Computed values

With r²SCAN, we obtain for TiSi4C5 (#119) a mass density of 3.361 g/cm3, a mean NN distance of 1.904 Å, a lattice parameter a of 3.121 Å, a unit-cell edge length c of 22.35 Å and an average Ti-site bond length (4 nearest neighbors) of 2.016 Å.